crystal, system, functional, remark, energy barrier for moving the defect-free domain wall over the same wall area [eV]
vacant O site at the 180° domain wall lying in the (010) plane of the polar o-phase (Pca2₁) of Hf0.5Zr0.5O2, "with tetragonal displacements continuing across the wall and no slip of the polar layers, alternating cation planes normal to c, charge state +2, 4-fold coordinated oxygen site at (0.25, 0.25, 0.25) in reduced coordinates of the nonpolar parent, 53 Å² of wall per defect, wall motion keeping oxygen in its tetrahedral cation cage", r²SCAN on r²SCAN+rVV10 geometries, not checked against measurements, 0.158
Al in place of Hf at the 180° domain wall on (010) in polar orthorhombic (Pca21) Hf0.5Zr0.5O2, "with the tetragonal pattern reversed and the polar layers in register, which is locally Pbca, cations ordered in planes that alternate along c, charge -1, defect at (0, 0, 0) of the non-polar parent's cell, one defect per 53 Å² of wall, wall moving with oxygen crossing the cation plane", PBEsol on r²SCAN+rVV10 geometries, not checked against measurements, 0.729
S in place of N at the 180° domain wall on (11-20) in wurtzite AlN, "the armchair inversion boundary, charge +1, one defect per 107 Å² of wall, wall moving held flat", r²SCAN+rVV10, not checked against measurements, 2.042
La in place of Zr paired with a vacancy of O at the 180° domain wall on (100) in polar orthorhombic (Pca21) ZrO2, "with the tetragonal pattern reversed and the polar layers in register, charge +1, defect at (0, 0, 0) and (0.25, -0.25, 0.25) of the non-polar parent's cell, 3-fold O site, one defect per 51 Å² of wall, wall moving with oxygen crossing the cation plane", r²SCAN on r²SCAN+rVV10 geometries, not checked against measurements, 0.071
vacancy of Li at the 180° domain wall on (11-20) in R3c LiNbO3, "Y-type wall, q = -1, defect at (0.25, 0.25, 0.25) in the rhombohedral cell of the paraelectric parent, 82 Å² of wall per defect", PBEsol on r²SCAN+rVV10 geometries, not checked against measurements, 0.172
vacant O site at the 180° domain wall lying in the (010) plane of the polar o-phase (Pca2₁) of HfO2, "3-coordinate O site, defect at (0.25, 0.75, 0.25) of the nonpolar prototype cell, charge state +2, one per 53 Å² of a wall that preserves the tetragonal pattern and polar-layer registry and moves with each O staying in its cation tetrahedron", r²SCAN+rVV10, not checked against measurements, 0.264
Gd-for-Hf substitution at the (010)-plane 180° ferroelectric domain wall in o-phase (Pca2_1) HfO2, "tetragonal order retained and polar layers in registry across the DW, defect charge -1, site (0, 0, 0) of the nonpolar reference cell, 1 defect/53 Å² of DW, DW propagation by intra-tetrahedral O displacement", PBEsol on r²SCAN+rVV10 geometries, not checked against measurements, 0.234
Fe_Ti–V_O defect dipole at a (100) 180° ferroelectric domain wall in tetragonal PbTiO3, "a and b fixed to the SrTiO3 lattice, charge state +1, defect pair at (0.5, 0.5, 0.5) and (0.5, 0.5, 0) in the nonpolar parent cell, wall area 65 Å² per pair, wall kept planar during motion", HSE06 on r²SCAN+rVV10 geometries, not checked against measurements; may not be converged with the cell's length, 0.402
Ba-for-Hf substitution at the (010)-plane 180° ferroelectric domain wall in o-phase (Pca2_1) Hf0.5Zr0.5O2, "tetragonal distortion in antiphase across a Pbca-like boundary, polar layers not offset, cation planes alternating along the c axis, net charge -2, defect at nonpolar parent coordinates (0, 0, 0), 53 Å² of boundary per defect, boundary motion with O traversing the cation plane", r²SCAN on r²SCAN+rVV10 geometries, not checked against measurements, 0.774
C on the N site at the 180° domain boundary on the (21-30) plane in wurtzite AlN, "IDB* wall with one kink per 2.5 unit cells, moving by kink propagation, q = -1, wall area per defect 82 Å²", HSE06 on r²SCAN+rVV10 geometries, not checked against measurements, 1.011
substitutional Bi_Pb at the 180° domain boundary on (100) in tetragonal PbTiO3, "SrTiO3-clamped a and b axes, net charge +1 on the defect, crystal coordinates (0, 0, 0) in the non-polar parent cell, defect density on the wall 1 per 65 Å², wall moving as a whole flat front", PBEsol on r²SCAN+rVV10 geometries, not checked against measurements, 0.317
Y-for-Hf substitution at the (110)-plane 180° ferroelectric domain wall in o-phase (Pca2_1) Hf0.5Zr0.5O2, "with the tetragonal pattern reversed and the polar layers in register, cations ordered in planes that alternate along c, charge -1, defect at (0, 0, 0) of the non-polar parent's cell, one defect per 74 Å² of wall, wall moving with oxygen crossing the cation plane", r²SCAN+rVV10, not checked against measurements; depends on the cell's width, 0.245
Ce on the Al site at the 180° domain boundary on the (11-20) plane in wurtzite AlN, "a-plane (armchair) inversion domain boundary, q = +1, one defect in every 107 Å² of boundary, no bowing during motion", LDA on r²SCAN+rVV10 geometries, not checked against measurements, 1.946
La in place of Hf paired with a vacancy of O at the 180° domain wall on (010) in polar orthorhombic (Pca21) HfO2, "with the tetragonal pattern kept and the polar layers in register, charge +1, defect at (0, 0, 0) and (0.25, -0.25, -0.25) of the non-polar parent's cell, 3-fold O site, one defect per 53 Å² of wall, wall moving with oxygen staying in its cation tetrahedron", HSE06 on r²SCAN+rVV10 geometries, not checked against measurements, 0.254
Sc_Al–O_N complex at the 180° domain wall lying in the (21-30) plane of wurtzite AlN, "IDB* model, kink interval 2½ cells, step mechanism: kink motion, charge: +1, sites: (0.333, 0.667, 0) and (-0.333, 0.333, 0) in nonpolar parent cell coordinates, wall area per defect: 123 Å²", LDA on r²SCAN+rVV10 geometries, not checked against measurements, 1.448
N in place of O at the 180° domain wall on (110) in polar orthorhombic (Pca21) HfO2, "with the tetragonal pattern reversed and the polar layers in register, charge -1, defect at (0.25, 0.75, 0.25) of the non-polar parent's cell, 3-fold O site, one defect per 73 Å² of wall, wall moving with oxygen crossing the cation plane", LDA on r²SCAN+rVV10 geometries, not checked against measurements; depends on the cell's width, 0.271